formula & symmetry & method & remark & enthalpy of formation [eV atom⁻¹] \\
\hline
Pt$_3$Li$_3$ZnSn & Pmm2 & PET-OMat-S (machine-learned potential) & - & -0.50 \\
Zr$_2$Ge$_2$TeO & P4mm & PBE & - & -0.98 \\
Ta$_6$WGe$_7$ & C2/m & PBEsol+SOC & doubtful: it includes the strain energy of another functional's geometry & 0.00 \\
Sr2NdIn & Fm-3m & PET-OMat-S (machine-learned potential) & - & 0.02 \\